Simulation summary

intermetallic Zr4Al3 in No. 191, Zr vacancy paired with O in an interstitial position, vacancy on the 2d Zr site | RPBE + defect scattering theory (remark: not checked against measurements; only metastable, as the same atoms are lower as a pair) | orientationally averaged specific residual resistivity (dilute limit): 49.2 μΩ cm per at.%
bare Rh(111), band of the C-C stretch of CH bonded to two C and Rh (mixed with the skeletal bend at Rh bonded to two C and 9 Rh; the lower in wavenumber of 2 such; one mode per cell) at the reacting site before the step C5H5* + H* → CpH (earlier: CpH dissociates at a bond to H), 1.0 nm² cell | PBEsol | average interatomic distance in the bonds that stretch: 1.470 Å
gaseous TeO2, name: tellurium dioxide | binary-encounter-Bethe (BEB) theory on G0W0 levels//ωB97X-D3(BJ) (remark: not checked against measurements) | electron-impact ionization rate constant (Maxwellian EEDF, T_e = 2 eV): 1.4e-16 m³/s | electron-impact ionization rate constant (Maxwellian EEDF, T_e = 3 eV): 1.3e-15 m³/s | electron-impact ionization rate constant (Maxwellian EEDF, T_e = 5 eV): 9.3e-15 m³/s | electron-impact ionization rate constant (Maxwellian EEDF, T_e = 10 eV): 5e-14 m³/s
Si28B24N54C8H10 model of amorphous SiBCN with 8 at.% hydrogen, reaction Si-N + CH3OH → Si-OCH3 + H-N of one molecule with one Si-N bond, at one 1.77 Å bond picked for a low transition state, with the attacked Si bonded to 3 N and 1 C, and the leaving N to 1 H, 1 B and 1 Si at angles of 108° and 146° to the bond | PBE0-D3(BJ) on r2SCAN+rVV10 geometries (remark: the glass is a bond-switching model; this glass's gap and easiest reactions may be those of defects) | calculated band gap at Γ of the host cell before the molecule is added: 4.09 eV | calculated supercell band gap at Γ with the unreacted molecule nearby: 4.13 eV | calculated HOMO–LUMO gap of the transition-state cell at Γ: 4.08 eV | calculated cell bandgap at the Γ point after the reaction: 4.11 eV
gas-phase proton-transfer reaction SiCl(CH3)3 + HBr → SiBrCl(CH3)2 + CH4 | PW6B95-D3(BJ)//ωB97X-D3(BJ) | reaction enthalpy ΔH_r (298 K): -98.6 kJ/mol
quartz (SiO2) in No. 154, Cu in an interstitial position paired with S on the O site, charge 0, spin 1/2, about C1 symmetry, nucleus: S with 2 Si at 2.04 to 2.42 Å and 1 Cu at 2.22 Å, part of the defect, 2.22 Å from the atom with the most spin | DD-PBE0 on HSE06 geometries (remark: this charge is never the stable one; the isotropic part lacks core polarization) | isotropic hyperfine parameter a for ³³S: 84.2 MHz | ³³S axial hyperfine coupling constant b (where A∥ = a + 2b): 23.9 MHz
SiH2N(C(CH3)(NCH3))(CH3) adsorbed on Ni/Si-terminated NiSi(010) (axes b < a < c) | optB88-vdW//rev-vdW-DF2 (remark: the same calculation in rev-vdW-DF2 missed its lab check) | ΔE_form (ref. CH4(g), NH3(g), SiH4(g), H2(g)): 1.74 eV
α-quartz GeO2 in P3121, Al on Ge's site next to interstitial H, charge 0, C1 symmetry, local vibrational mode: the 2nd highest of 6, a bend or wag of H across its bond to O | r²SCAN | fraction of the mode's kinetic energy localized on the defect's H atom: 0.90 | modal KE fraction (O neighbour, 0.98 Å from defect H): 0.08 | angle between the c axis and the displacement of the defect H atom: 60 deg
magnesium oxide (MgO) in No. 225, Ti on the Mg site, charge 0, spin 1, about C2h symmetry, nucleus: Ti with 6 O at 2.14 to 2.19 Å, part of the defect and with the most spin | PBEsol on HSE06 geometries (remark: not checked against measurements) | ⁴⁷Ti QCC: -37.7 MHz
gas-phase dissociative ionization e⁻ + CoFCl(tmeda) → CoCl(tmeda) + F⁺ + 2 e⁻, tmeda: tetramethylethylenediamine | r2SCAN-D4//ωB97X-D3(BJ) (remark: not checked against measurements) | 0 K thermochemical threshold energy: 22.60 eV
the aqueous equilibrium [Ba(H2PO4)(H2O)7]⁺ ⇌ [Ba(HPO4)(H2O)7] + H⁺, ligand, in any protonation state: phosphate | ωB97M-V/SMD//B3LYP-D4 with 12 explicit outer waters (remark: this method missed its lab check; the method's mean absolute error on like measurements is 1.6 log units) | pKa (25 °C): 5.3 | standard Gibbs free energy of reaction at 25 °C: 30.2 kJ/mol
RuCl2(CO)3(ads) → RuCl(CO)3(ads) + Cl(ads) on Al-terminated RuAl(100), CH3-precovered at 5.6 nm⁻², 1.07 nm² cell | rev-vdW-DF2 (remark: the layer rearranges into a higher form than its reference, and a lower one may exist) | Ru–Cl distance in the transition state, breaking bond: 3.06 Å | ν‡ (magnitude of the imaginary frequency, fixed slab): 68 cm⁻¹ | net Bader charge of the adsorbate at the transition state: -2.42 e | ΔZPE‡ (forward): -0.03 eV
zincblende SiGe, Fe on the Si site, an ordered alloy, charge -1, spin 5/2, about Td symmetry, nucleus: Si with 4 Ge at 2.39 to 2.40 Å, 3.93 Å from the atom with the most spin, mean of 12 alike | HSE06 (remark: the ground state is unsure; the isotropic part lacks core polarization) | weakest principal silicon-29 hyperfine coupling: -3.41 MHz | middle principal silicon-29 HFC value by magnitude: -3.42 MHz | ²⁹Si A-tensor eigenvalue of greatest magnitude: -5.56 MHz
gas-phase proton-transfer reaction HfI4 + CH3SH → Hf(CH3S)I3 + HI | ωB97M-V//ωB97X-D3(BJ) | Eckart tunneling correction factor for the highest transition state at 100 °C: 1.1 | Eckart tunneling correction factor for the highest transition state at 200 °C: 1.1 | Eckart tunneling correction factor for the highest transition state at 300 °C: 1.1 | Eckart tunneling correction factor for the highest transition state at 400 °C: 1
vanadium nitride (VN) in No. 187, F bound to the V vacancy, F next to 2 V and 4 N, including the vacancy's formation, F taken from F2 gas, removed V referred to the pure element | r2SCAN+rVV10 on rescaled r2SCAN geometries (remark: not checked against measurements) | heat of solution without zero-point correction: 4.27 eV | E_sol incl. r2SCAN ZPE: 4.34 eV
BaTiO3/CaTiO3 superlattice (perovskite structure, (111) orientation), 2 and 2 cation planes in turn, stress-free | LDA (remark: not checked against measurements) | formation energy relative to 0.5 perovskite BaTiO3 + 0.5 perovskite CaTiO3: 175.5 meV per formula unit